First-principles data

| Formula | System | Theory | Remark | Binding energy of the Ru 3d5/2 photoemission line (zero at the Fermi level, calibrated using one measured line) [eV] | Ru 3d5/2 relative binding energy (substrate line set to zero) [eV] |
|---|---|---|---|---|---|
| Ru(0001), with a quarter layer of O in hcp hollows (2×2) | surface Ru atom (bonded to H, O and 9 Ru; 1.2 Å below the adsorbate-free surface's top heavy atom) beside reacted PhSH (split into C6H5S (on O and Ru) and H (on Ru)), coverage 0.99 per nm² | RPBE ΔSCF on r2SCAN+rVV10 geometries | its lab check passed, but had no case like this; other products may be lower | 280.10 | 0.11 |